Calculated properties

We ran r2SCAN ΔSCF on a Cl_O-Cl_O pair in cuprite Cu2O (charge 0, atom: Cl with 6 Cu at 2.33 to 2.75 Å and 1 O at 2.84 Å, part of the defect) (remark: such values missed their lab check, which had only other elements) and found that its initial-state part of the Cl 2p shift (relative to Cl on O's site at charge +1) is -3.04 eV.